Simulation summary

- Ca₄HgSe₅ (space group R3m, #160), (0001) facet: r2SCAN (remark: may be polar) γ_surf 0.61 J m-2
- CuGe₂As₃ (space group Cc, #9), (101) facet: r2SCAN γ_surf 0.69 J m-2
- Sn₃SiO₈ (space group Immm, #71), (011) facet: r2SCAN γ_surf 1.29 J m-2
- Nb₂Pd₃Se₈ (space group Pbam, #55), (010) facet: r2SCAN γ_surf 0.23 J m-2
- ZrSnSe₄ (space group Imm2, #44), (001) facet: r²SCAN+rVV10 γ_surf 0.17 J m-2
- Sr₂LaAgF₈ (space group I4/mmm, #139), (110) facet: r2SCAN γ_surf 0.58 J m-2
- K₂Ga₃ (space group I4/mmm, #139), (001) facet: r2SCAN γ_surf 0.34 J m-2
- Y3InC (space group Pm-3m), (110) surface: r2SCAN γ_surf 1.40 J m-2
- BiZr₂O₂ (space group I4/mmm, #139), (102) facet: r²SCAN+rVV10 γ_surf 1.29 J m-2
- BaCa₂MgSi₂O₈ (space group P3̄, #147), (0001) facet: r²SCAN+rVV10 γ_surf 1.26 J m-2
- LiTbS₂ (space group R3̄m, #166), (0001) facet: r2SCAN γ_surf 0.37 J m-2
- Ca2AlF7 (space group Pnma), (010) surface: r2SCAN γ_surf 0.44 J m-2